DFT results

[DFT-PBEsol] HgPbS2 in P4/mmm, no. 123 (remark: doubtful): enthalpy of mixing ΔH_mix from the Fm-3m end members PbS and HgS = 32.70 meV/atom